First-principles data

CeSc(BO3)2 (R-3) by r2SCAN+U shifted to the HSE06 gap → onset of direct absorption at 1 per μm 6.27 eV, calculated onset above band gap 1.58 eV, onset of direct absorption at 10 per μm 7.45 eV, direct absorption at 589 nm 0.00 per μm, efficiency of an ideal solar cell 0.5 μm thick by direct absorption 0.0 %
Sc5Ru4Ga (P4/mmm) by r2SCAN meta-GGA → mean Bader charge (Sc) 1.48 e, mean Bader charge (Ru) -1.57 e, mean Bader charge (Ga) -1.11 e